{"formula": "Rb2Au2TiS4", "sg": "P42/mcm", "xc": "r2SCAN+rVV10", "3p-projected electron count per S site in the occupied bands": 4.8, "sulfur 3p band centre (filled states only, valence band top at zero) [eV]": -3.39}
{"formula": "Au1 Ga3 Sr4", "sg": "Pmm2", "xc": "DFT-r2SCAN", "resistivity–mean free path product along the worst axis [×10⁻¹⁶ Ω m²]": 81.3}
{"formula": "Au6 Cu1 Zn2", "sg": "C2/m", "xc": "DFT-r2SCAN", "interband imaginary permittivity ε″ at 3 eV": 8.4, "interband imaginary permittivity ε″ at 5 eV": 4.7}
{"formula": "Ba2 Ir1 Ni2", "sg": "R3̄m", "xc": "r2SCAN+rVV10", "unscreened free-carrier plasma energy ħω_p [eV]": 3.04, "minimum Drude plasma frequency over polarization directions [eV]": 1.49, "lowest plasmon energy [eV]": 6.81, "α_s (opaque sample) [%]": 50, "luminous transmittance of a 10 nm thick film [%]": 37, "hyperbolic spectral bandwidth Δ(ħω) [eV]": 0.07}
{"formula": "Cu1 Hf1 P2", "sg": "P4/nmm", "xc": "DFT-r2SCAN", "EFG tensor eigenvalue V_zz for Hf [×10²¹ V/m²]": 1.70, "Hf-site field-gradient asymmetry parameter": 0.00, "magnitude of C_Q(Hf) [MHz]": 139, "highest zero-field quadrupole resonance frequency of the Hf nuclei [MHz]": 29.8, "EFG tensor eigenvalue V_zz for Cu [×10²¹ V/m²]": 0.60, "Cu-site field-gradient asymmetry parameter": 0.00}
{"formula": "Ga6 La1 Mg1", "sg": "Pmm2", "xc": "DFT-r2SCAN", "EFG tensor eigenvalue V_zz for La [×10²¹ V/m²]": -2.87, "La-site field-gradient asymmetry parameter": 0.43, "magnitude of C_Q(La) [MHz]": 14.3, "highest zero-field quadrupole resonance frequency of the La nuclei [MHz]": 3.00, "EFG tensor eigenvalue V_zz for Mg [×10²¹ V/m²]": 0.80, "Mg-site field-gradient asymmetry parameter": 0.29}
{"formula": "Ir1 Mo2 Ta3", "sg": "Cmmm", "xc": "DFT-r2SCAN", "Ta-5d N(E_F) per eV per Ta atom": 0.23, "Mo-4d N(E_F) per eV per Mo atom": 0.35, "Ir-5d N(E_F) per eV per Ir atom": 0.36}
{"formula": "Hf1 Te1", "sg": "P6̄m2", "xc": "DFT-r2SCAN", "CIELAB lightness L*": 72, "CIELAB a*": 2, "CIE b*": -2, "CIELAB chroma C*": 2}